Simulation summary

compound & space group & functional & result \\
\hline
C10H12Ag2N2O6S8 & P2_1/c, no. 14 & r²SCAN+rVV10 shifted to the HSE06 gap & refractive index extrapolated to infinite wavelength 1.98; high-frequency relative permittivity 3.94; optical constant n at 589 nm 2.09; long-wavelength refractive-index anisotropy 0.282; double refraction for 589 nm light 0.350; direct absorption edge (α = 1 μm⁻¹) 2.54 eV \\
Na3Tl3PbCl8 & R-3m & r²SCAN+rVV10 shifted to the HSE06 gap & refractive index extrapolated to infinite wavelength 1.89; high-frequency relative permittivity 3.56; optical constant n at 589 nm 1.94; long-wavelength refractive-index anisotropy 0.033; double refraction for 589 nm light 0.036; reciprocal dispersive power 24 \\
Ba4In2Se2S5 & P4/mbm, no. 127 & r²SCAN+rVV10 shifted to the HSE06 gap & refractive index extrapolated to infinite wavelength 2.33; high-frequency relative permittivity 5.43; optical constant n at 589 nm 2.45; long-wavelength refractive-index anisotropy 0.084; double refraction for 589 nm light 0.104; reciprocal dispersive power 14 \\
Na2AgAs & Cmcm, no. 63 & r²SCAN shifted to the HSE06 gap & refractive index extrapolated to infinite wavelength 3.10; high-frequency relative permittivity 9.63; optical constant n at 589 nm 3.48; long-wavelength refractive-index anisotropy 0.770; double refraction for 589 nm light 1.191; direct absorption edge (α = 1 μm⁻¹) 1.55 eV \\
Rb5AuO2S & P4/mmm & r²SCAN+rVV10 shifted to the HSE06 gap & refractive index extrapolated to infinite wavelength 1.76; high-frequency relative permittivity 3.10; optical constant n at 589 nm 1.82; long-wavelength refractive-index anisotropy 0.095; double refraction for 589 nm light 0.124; direct absorption edge (α = 1 μm⁻¹) 3.04 eV \\
PdF2 & P21/c & r²SCAN+rVV10 shifted to the HSE06 gap & refractive index extrapolated to infinite wavelength 2.03; high-frequency relative permittivity 4.11; optical constant n at 589 nm 2.17; long-wavelength refractive-index anisotropy 0.312; double refraction for 589 nm light 0.355; reciprocal dispersive power 7.3 \\
magnesium selenite & Pnma, no. 62 & r²SCAN shifted to the HSE06 gap & refractive index extrapolated to infinite wavelength 1.91; high-frequency relative permittivity 3.64; optical constant n at 589 nm 1.94; long-wavelength refractive-index anisotropy 0.173; double refraction for 589 nm light 0.185; reciprocal dispersive power 41 \\
Li2RaSiS4 & I-42m, no. 121 & r²SCAN shifted to the HSE06 gap & refractive index extrapolated to infinite wavelength 2.07; high-frequency relative permittivity 4.30; optical constant n at 589 nm 2.14; long-wavelength refractive-index anisotropy 0.000; double refraction for 589 nm light 0.001; reciprocal dispersive power 25 \\